compound	symmetry	functional	formation energy [eV/atom]
inverse trirutile Mn2TeO6	P42/mnm	r2SCAN+U	-1.66
Al1 As1 Cl7 Li1	P63mc	r2SCAN+D4	-1.45